Computed values

PtRhCo₈ (space group P4/m, No. 83) was studied in optB88-vdW (remark: doubtful: it includes the strain energy of another functional's geometry), where its energy of mixing from Co4Pt and Co4Rh in the I4/m structure equals 1.061 meV/atom.